Simulation summary

compound; space group; case; method; remark; EA [eV]
Rb2NaRhBr6; P-3m1; (10-10) surface, 12.7 Å film; HSE12s; -; 3.20
CsAuSe2S (001) surface; #15; 7.0-Å-thick slab; optB88-vdW; -; 3.29
AuBiAs (001) surface; #198; 6.6-Å-thick slab; HSE06 hybrid DFT; doubtful: this k-mesh is coarse for a metal; 4.43
Sn4PtS3Se7; #8; 2D form, thickness of 2 layers; rev-vdW-DF2; doubtful; 5.47